Simulation summary

Formula; System; Method; Remark; Breaking Sc-Cl bond distance at the TS [Å]; dTS(Cl-Al), forming bond [Å]; ν‡ (magnitude of the imaginary frequency, fixed slab) [cm⁻¹]; Bader charge on the adsorbate in the transition state (net) [e]; ZPE correction to the forward barrier [eV]
reaction ScCl3* + Al* → ScCl2* + AlCl* on Al/Sc-terminated Al3Sc(111) precovered with 16.4 Al per nm²; 1.16 nm² cell; rev-vdW-DF2; "the surface itself rearranges; the layer rearranges into a lower form than its reference"; 4.53; 2.75; 73; -0.63; -0.01